First-principles data

- antipolar Pbca Hf0.5Zr0.5O2 co-doped with 3.12% La and 3.12% Y on the cation sublattice and charge-compensated by 1.56% vacancies on the O sublattice, zero pressure, one Hf15Zr15LaYO63 SQS: r2SCAN+rVV10 ECN of Y 6.8, average first-shell bond length of Y 2.266 Å, ECN of O 3.4, average first-shell bond length of O 2.143 Å
- (Y,Ti):ZrO2, tetragonal P42/nmc, 12.5% Y plus 6.25% Ti cation-site substitution with compensating vacancies on 3.12% of O sites, zero pressure, one Zr26Y4Ti2O62 SQS: r2SCAN+rVV10 ECN of Y 7.8, average first-shell bond length of Y 2.328 Å, ECN of Zr 6.8, average first-shell bond length of Zr 2.157 Å, ECN of Ti 4.7, average first-shell bond length of Ti 1.918 Å